Computed values

Y2NbO5 (space group P212121) by r²SCAN (remark: the magnetic order is undecided) → magnetic moment 0.12 μ_B/atom